[r²SCAN] solid solution of ruthenium in copper at a temperature of 500 K: free energy of grain boundary segregation = -0.175 eV, E_seg,min = -0.251 eV, solute relaxation volume = 3.06 Å3